DFT results

Be diffusing by the vacancy mechanism in ditantalum carbide in P-3m1, #164 (substitutional on the Ta site, paired with a Ta vacancy, chemical potentials limited by the elemental phases or spontaneous vacancy formation, competing compounds neglected) was studied in optB86b-vdW on r2SCAN geometries (remark: the same calculation in r2SCAN missed its lab check; diffusion in real samples may be far faster), where its activation energy of diffusion with equilibrium vacancies (Ta-rich) equals 7.73 eV and its activation energy of diffusion with equilibrium vacancies (C-rich) equals 6.74 eV.
Ni migration by the vacancy mechanism in HfC in Fm-3m (on Hf's site, paired with a vacancy of Hf, rich limits set by the pure elements or spontaneous vacancies, ignoring other compounds) was studied in RPBE on r2SCAN geometries (remark: the same calculation in r2SCAN missed its lab check; a lower path may be missing; diffusion in real samples may be far faster), where its activation energy of diffusion with equilibrium vacancies (Hf-rich) equals 9.64 eV and its activation energy of diffusion with equilibrium vacancies (C-rich) equals 8.52 eV.
Within PBEsol on r2SCAN geometries, Fe diffusing by the vacancy mechanism in tantalum metal in Im-3m, #229 (occupying the Ta lattice site, associated with a missing Ta atom) (remark: the same calculation in r2SCAN missed its lab check on differences between solutes) is found to have an activation energy of diffusion with equilibrium vacancies of 4.55 eV and an activation energy of diffusion at a fixed vacancy concentration of 1.27 eV.
Within DFT-r2SCAN, Pd diffusing by the vacancy mechanism in RuTi in Pm-3m, #221 (substitutional on the Ru site, paired with a Ru vacancy, chemical potentials limited by the elemental phases or spontaneous vacancy formation, competing compounds neglected) (remark: this method missed its lab check; an upper bound; diffusion in real samples may be far faster) is found to have an activation energy of diffusion with equilibrium vacancies (Ru-rich) of 6.83 eV and an activation energy of diffusion with equilibrium vacancies (Ti-rich) of 5.14 eV.
Within DFT-r2SCAN, Be migration by the vacancy mechanism in MoC in P-6m2 (on Mo's site, paired with a vacancy of Mo, rich limits set by the pure elements or spontaneous vacancies, ignoring other compounds) (remark: this method missed its lab check; diffusion in real samples may be far faster) is found to have an activation energy of diffusion with equilibrium vacancies (Mo-rich) of 7.95 eV and an activation energy of diffusion with equilibrium vacancies (C-rich) of 7.53 eV.
Within RPBE on r2SCAN geometries, Be migration by the vacancy mechanism in TaC in Fm-3m (on C's site, paired with a vacancy of C, rich limits set by the pure elements or spontaneous vacancies, ignoring other compounds) (remark: the same calculation in r2SCAN missed its lab check; diffusion in real samples may be far faster) is found to have an activation energy of diffusion with equilibrium vacancies (Ta-rich) of 2.59 eV and an activation energy of diffusion with equilibrium vacancies (C-rich) of 3.00 eV.
Within DFT-r2SCAN, Ga diffusing by the vacancy mechanism in molybdenum hemicarbide in Pbcn, #60 (on the Mo site, paired with a V_Mo, axes a < c < b, rich limits from the pure elements or spontaneous vacancy formation, competing phases ignored) (remark: this method missed its lab check; diffusion in real samples may be far faster) is found to have an activation energy of diffusion with equilibrium vacancies (Mo-rich) of 4.95 eV and an activation energy of diffusion with equilibrium vacancies (C-rich) of 4.70 eV.
Within DFT-r2SCAN, Ir diffusing by the vacancy mechanism in ruthenium monosilicide in Pm-3m, #221 (substitutional on the Ru site, paired with a Ru vacancy, chemical potentials limited by the elemental phases or spontaneous vacancy formation, competing compounds neglected) (remark: this method missed its lab check; an upper bound; diffusion in real samples may be far faster) is found to have an activation energy of diffusion with equilibrium vacancies (Ru-rich) of 4.85 eV and an activation energy of diffusion with equilibrium vacancies (Si-rich) of 4.58 eV.
Within PBEsol on r2SCAN geometries, vanadium diffusing by the vacancy mechanism in ruthenium monoaluminide in Pm-3m, #221 (V on an Ru site next to an Ru vacancy, the lowest-energy complex having V shifted to Al's site, μ limits set by elemental references or spontaneous vacancies, other phases excluded) (remark: the same calculation in r2SCAN missed its lab check; an upper bound; diffusion in real samples may be far faster) is found to have an activation energy of diffusion with equilibrium vacancies (Ru-rich) of 3.43 eV and an activation energy of diffusion with equilibrium vacancies (Al-rich) of 2.17 eV.
Within PBEsol on r2SCAN geometries, Fe migration by the vacancy mechanism in W2C in P-31m (on W's site, paired with a vacancy of W, rich limits set by the pure elements or spontaneous vacancies, ignoring other compounds) (remark: the same calculation in r2SCAN missed its lab check; diffusion in real samples may be far faster) is found to have an activation energy of diffusion with equilibrium vacancies (W-rich) of 4.36 eV and an activation energy of diffusion with equilibrium vacancies (C-rich) of 4.25 eV.
K diffusing by the vacancy mechanism in trimolybdenum silicide in Pm-3n, #223 (substitutional on the Mo site, paired with a Mo vacancy, chemical potentials limited by the elemental phases or spontaneous vacancy formation, competing compounds neglected) was studied in DFT-r2SCAN (remark: this method missed its lab check; diffusion in real samples may be far faster), where its activation energy of diffusion with equilibrium vacancies (Mo-rich) equals 4.18 eV and its activation energy of diffusion with equilibrium vacancies (Si-rich) equals 3.74 eV.
Within DFT-r2SCAN, Ge diffusing by the vacancy mechanism in wolfram in Pm-3n, #223 (occupying the W lattice site, associated with a missing W atom) (remark: this method missed its lab check on differences between solutes) is found to have an activation energy of diffusion with equilibrium vacancies of 6.28 eV and an activation energy of diffusion at a fixed vacancy concentration of 2.52 eV.
Within PBEsol on r2SCAN geometries, Fe migration by the vacancy mechanism in HfN in Fm-3m (on N's site, paired with a vacancy of N, rich limits set by the pure elements or spontaneous vacancies, ignoring other compounds) (remark: the same calculation in r2SCAN missed its lab check; diffusion in real samples may be far faster) is found to have an activation energy of diffusion with equilibrium vacancies (Hf-rich) of 2.64 eV and an activation energy of diffusion with equilibrium vacancies (N-rich) of 4.53 eV.
K diffusing by the vacancy mechanism in molybdenum mononitride in Pnma, #62 (on the Mo site, paired with a V_Mo, axes b < c < a, rich limits from the pure elements or spontaneous vacancy formation, competing phases ignored) was studied in RPBE on r2SCAN geometries (remark: the same calculation in r2SCAN missed its lab check; the perfect host can distort, which makes this less sure; a structure wasn't relaxed in its final electronic state; diffusion in real samples may be far faster), where its activation energy of diffusion with equilibrium vacancies (Mo-rich) equals 2.56 eV and its activation energy of diffusion with equilibrium vacancies (N-rich) equals 2.12 eV.
Within optB86b-vdW on r2SCAN geometries, Au diffusing by the vacancy mechanism in tantalum mononitride in P-62m, #189 (substitutional on the Ta site, paired with a Ta vacancy, chemical potentials limited by the elemental phases or spontaneous vacancy formation, competing compounds neglected) (remark: the same calculation in r2SCAN missed its lab check; may not be converged with the cell's size; diffusion in real samples may be far faster) is found to have an activation energy of diffusion with equilibrium vacancies (Ta-rich) of 6.52 eV and an activation energy of diffusion with equilibrium vacancies (N-rich) of 3.84 eV.